DFT results

When the point defect V(Sr)^{×} in tetragonal Sr2AuZn4Sn3 (space group P-4m2) (30-atom cell) is calculated with PBEsol, the DOS within ~0.4 eV of E_F is 0.352 states/eV per atom. We ran r2SCAN+D3(BJ)-ATM on the point defect V(Al)^{×} in hexagonal Ga2AlSb3 (space group P6_3mc) (36-atom cell, from the pure elements) (remark: doubtful) and found that its energy of formation is 2.59 eV.